Crystal; Space group; System; Method; Remark; Mean phonon-defect scattering rate at 2 THz (mass perturbation only) [ns⁻¹]; Mean phonon-defect scattering rate at 3 THz (mass perturbation only) [ns⁻¹]; Mean phonon-defect scattering rate at 4 THz (mass perturbation only) [ns⁻¹]; Mean phonon-defect scattering rate at 6 THz (mass perturbation only) [ns⁻¹]; Mean phonon-defect scattering rate at 8 THz (mass perturbation only) [ns⁻¹]; Mean phonon-defect scattering rate at 12 THz (mass perturbation only) [ns⁻¹]
4H-silicon carbide; P63mc; Y_{Si}, 4H structure, k site of the Si sublattice, defect charge -1, 1e20 defects per cm³, phonon-carrier scattering excluded; r2SCAN + T-matrix and Boltzmann transport; this method missed its lab check on dopants that give free carriers; 0.40; 2.6; 13; 270; 99; 58